Computed values

Formula & Case & Functional & Remark & Result \\
\hline
reaction SiH4* + Cl* → SiH3* + HCl* on Si-terminated C54-TiSi2(111) precovered with 7.3 Cl per nm² & in-plane cell area 1.36 nm² & RPBE//rev-vdW-DF2 & not checked against measurements; the surface itself rearranges; the layer rearranges into a lower form than its reference; an adsorbed state may be short-lived; the layer has a lower arrangement that the search missed; may include a further rebuilding of the surface & reaction energy (each species adsorbed separately) 0.13 eV \\
clean Mo(110) & reaction MoO2Cl2 → MoOCl2* + O* at a full inhibitor layer of phenol (bound by phenol → C6H5O* + ½ H2; 2.6 per nm²), A = 1.54 nm² per cell & optB88-vdW//r²SCAN+rVV10 & not checked against measurements & reaction energy (from the separated reactants to the adsorbed products) -1.33 eV \\
cyclo[C(CH$_2$CH$_3$)(SiCl)CHCHCHCH](ads) → cyclo[C(CH$_2$CH$_3$)(Si)CHCHCHCH](ads) + Cl(ads) on the Ni-terminated (100) surface of δ-Ni$_2$Si, indexed with b < a < c & - & RPBE//rev-vdW-DF2 & not checked against measurements & reaction energy (each species adsorbed separately) -0.46 eV \\
cyclo[CH(SiI$_2$)CHCHCHCH](ads) → Cp(ads) + SiI$_2$(ads) on the mixed Ru/Si-terminated (110) surface of CsCl-structured RuSi & - & optB88-vdW//rev-vdW-DF2 & not checked against measurements & reaction energy (each species adsorbed separately) 0.51 eV \\